First-principles data

PBEsol on r²SCAN+rVV10 geometries gives an antipolar Pbca ZrO2 (001) slab in vacuum (6 cation layers) (indexed on a 10.1 × 5.3 × 5.1 Å cell, bare, doped with 2 La for Zr and 1 O vacancy per 53 Å² cell, dopants in the middle layers) (remark: not checked against measurements; the doped film is only metastable) a La dopant formation energy with hexagonal La2O3 as source and monoclinic ZrO2 as sink of 0.259 eV per La and a magnitude of the dopant-induced change in the vacuum potential step across the slab of 0.44 eV.